{"compound": "HfN", "space_group": "Fm-3m, no. 225", "system": "K impurity, rich limits from the elemental reference phases or the onset of spontaneous vacancy formation, neglecting secondary compound phases", "method": "optB86b-vdW on r2SCAN geometries", "remark": "the same calculation in r2SCAN missed its lab check", "equilibrium activation energy Q for diffusion via Hf vacancies in the Hf-rich limit, measured from its lowest-energy site [eV]": 6.10, "equilibrium E_a for Hf-vacancy-assisted diffusion from the ground-state site, N-rich [eV]": 4.44}